Simulation summary

compound	space group	functional	result
rutile MgF2	-	r2SCAN meta-GGA	single-axis rms displacement u_rms (Mg, 298 K) 0.076 Å; single-axis rms displacement u_rms (F, 298 K) 0.091 Å
TaMnCa2O6	#11	r2SCAN+U	single-axis rms displacement u_rms (Ca, 298 K) 0.083 Å; single-axis rms displacement u_rms (Mn, 298 K) 0.064 Å; single-axis rms displacement u_rms (Ta, 298 K) 0.055 Å; single-axis rms displacement u_rms (O, 298 K) 0.081 Å
UCu3K2S5	#63	r2SCAN meta-GGA	single-axis rms displacement u_rms (K, 298 K) 0.137 Å; single-axis rms displacement u_rms (Cu, 298 K) 0.122 Å; single-axis rms displacement u_rms (U, 298 K) 0.085 Å; single-axis rms displacement u_rms (S, 298 K) 0.100 Å
Cr4Co3LaO12	#204	r2SCAN+U	single-axis rms displacement u_rms (La, 298 K) 0.059 Å; single-axis rms displacement u_rms (Co, 298 K) 0.058 Å; single-axis rms displacement u_rms (Cr, 298 K) 0.052 Å; single-axis rms displacement u_rms (O, 298 K) 0.070 Å